Calculated properties

| Formula | Symmetry | Case | measured | Method | Result |
|---|---|---|---|---|---|
| CoLaBN | P4/nmm | substitutional C impurity at the B site, 1 in every 8 substituted | - | HISS | mean density of states in a window of roughly ±0.4 eV centred on E_F 0.060 states/eV per atom |
| Ga4ZnMgO8 | R3m | substitutional Al impurity at the Ga site (4-fold site), 1 in every 16 substituted | undoped Zn0.5Mg0.5Ga2O4 (alloy, spinel, Fd-3m): optical gap 4.75 eV (single crystal, optical absorption) | HISS | calculated width of the largest electronic gap close to E_F 5.202 eV; calculated E_gap (HOMO-LUMO) 5.202 eV |